Calculated properties

| formula | symmetry | system | theory | remark | substitution energy E$_{sub}$ [eV] |
|---|---|---|---|---|---|
| yttrium ruthenium zinc carbide YRu$_2$Zn$_2$C | P4/mmm | P incorporated on the C sublattice ($\mathrm{P_{C}}$), 1 in 4 | r2SCAN | - | -1.04 |
| intermetallic Pd$_2$ZnIn | P4/mmm | Si incorporated on the In sublattice ($\mathrm{Si_{In}}$), 1 in 8 | HSE06 | - | 0.42 |
| CsRb4I5 | R-3m | Tl substituting for Rb (site 2 of 2), 1 in 12 | r2SCAN | - | 1.99 |
| Cs2NaTlF6 | Fm-3m | Au substituting for Tl, 1 in 4 | PET-OMat-S+D3(BJ) (machine-learned potential) | - | 3.86 |
| YZr$_3$C$_2$S$_2$ | P3m1 | P incorporated on the C sublattice ($\mathrm{P_{C}}$) (next to 6 Zr), 1 in 8 | N12 | doubtful: it includes the strain energy of another functional's geometry | -0.56 |
| Mo$_2$CSi | P-6m2 | Nb incorporated on the Mo sublattice ($\mathrm{Nb_{Mo}}$), 1 in 18 | PET-OMat-S (machine-learned potential) | - | -0.21 |
| Zr5ZnSn3 | P63/mcm | Al substituting for Zn, 1 in 4 | MACE-MPA-0 (machine-learned potential) | - | -0.17 |
| MgGeSn$_2$O$_6$ | R3 | Ga incorporated on the Sn sublattice ($\mathrm{Ga_{Sn}}$) (site 2 of 2), 1 in 8 | HSE06 | doubtful: it includes the strain energy of another functional's geometry | -0.73 |